DFT results

[PBEsol on rescaled r2SCAN geometries] orthorhombic nickel monosilicide in #62, off-center C_Ni paired with off-center O_Ni, MnP-type lattice, 96-site supercell, 2.54 Å apart on sites 2.65 Å apart, with 1 host neighbour(s) in common, C next to 4 Si, O next to 3 Si (remark: not checked against measurements; may include binding to the vacancies beside the guests; the interaction reaches far, so further shells and periodic images may matter): binding energy of the complex (positive if association is favoured) = 1.263 eV
[LAK on r2SCAN geometries] non-crystalline Ga-Zn oxide of metal composition Ga:Zn = 1:1, H atom (neighbours Zn at 1.65 Å (which has 3 O), Ga at 1.78 Å (4 O); nearest O at 2.52 and 2.53 Å) at an O vacancy holding one H (charge +1; as H on metal; the missing O was bonded to 1 Ga and 2 Zn; nearest metals Zn at 2.0 Å, Ga at 2.1 Å, Zn at 2.3 Å, Ga at 2.9 Å and Ga at 3.2 Å) (remark: such values missed their lab check, which had only other elements; a learned potential made the glass): ²H quadrupole coupling constant C_Q = 0.066 MHz, EFG asymmetry parameter η = 0.32
[LAK ΔSCF on r2SCAN geometries] a-In–Ga–Zn–O with cation ratio In:Ga:Zn = 1:1:2, undefected (remark: such values missed their lab check; a learned potential made the glass): shift in mean EB(O 1s) − EB(In 3d) with respect to crystalline In2O3, largest of 8 quenched samples = 0.22 eV, 1 × standard deviation of the change in the average binding-energy difference, O 1s minus In 3d, over 8 melt-quenched models = 0.05 eV, Δ⟨BE(O 1s) − BE(Zn 2p)⟩ vs crystalline ZnO, mean of 8 quenched samples = -0.37 eV, change in mean BE difference (O 1s minus Zn 2p) relative to crystalline ZnO, lower extreme of 8 quenched samples = -0.54 eV, shift in mean EB(O 1s) − EB(Zn 2p) with respect to crystalline ZnO, largest of 8 quenched samples = -0.30 eV, 1 × standard deviation of the change in the average binding-energy difference, O 1s minus Zn 2p, over 8 melt-quenched models = 0.08 eV
[DFT-HSE06] sapphire (alumina), calcium-zinc pair (Ca(Al)–Zn(Al)), charge -1, spin 1/2, about C1 symmetry, nucleus: Zn with 5 O at 1.90 to 2.25 Å, part of the defect, 2.33 Å from the atom with the most spin (remark: the isotropic part lacks core polarization): ⁶⁷Zn Fermi contact parameter a = -17.8 MHz, axial hyperfine parameter b(⁶⁷Zn) (where A∥ = a + 2b) = -2.02 MHz
[DFT-r2SCAN] non-crystalline Ga-Zn oxide of metal composition Ga:Zn = 2:1, Zn atom (bonded to 4 O at 1.92 to 2.09 Å), pristine, quenched model 8 (remark: such values missed their lab check; a learned potential made the glass): QCC C_Q for Zn-67 = 22.2 MHz, EFG asymmetry parameter η = 0.04
[PBEsol on r2SCAN geometries] TiSi in Pnma, dissolved Ag, rich limits set by the pure elements or spontaneous vacancies, ignoring other compounds (remark: the same calculation in r2SCAN missed its lab check): activation energy for Ti-vacancy-mediated diffusion at equilibrium under Ti-rich conditions, referenced to the most stable site = 8.84 eV, Si-rich equilibrium activation enthalpy of diffusion via V_Ti, with its most stable site as the zero of energy = 4.63 eV
[r2SCAN+rVV10] single Co adatom on Pt-substituted Mo(110) (Pt in 1/4 of the top layer) (remark: functionals disagree on its spin; the added element's arrangement is assumed): shortest adatom–Mo bond length at the global-minimum site = 2.39 angstrom, adsorption height at the most stable site, measured from the clean surface's topmost atom = 1.60 angstrom, QTAIM (Bader) charge at the minimum-energy site = -0.06 e, adatom spin moment magnitude (Hirshfeld) at the preferred adsorption site = 1.99 μ_B
[r2SCAN on HSE06 geometries] 4H-SiC in P63mc, S on C's site next to vanadium (V, which isn't a vacancy) on Si's site, 4H polytype, charge 0, spin 3/2, on the quasi-cubic site of C and the quasi-cubic site of Si, about Cs symmetry, nucleus: Si with 4 C at 1.82 to 1.91 Å, 3.14 Å from the atom with the most spin, mean of 2 alike: atomic spin population (Voronoi partitioning) = 0.024 electrons